Computed values

GaAlIn₂P₃As (Cm), -0.5% biaxial strain parallel to (010) | MACE-MPA-0+D3(BJ) (machine-learned potential) | E_strain: 0.550 meV/atom | mean in-plane stress (negative in compression): -0.754 GPa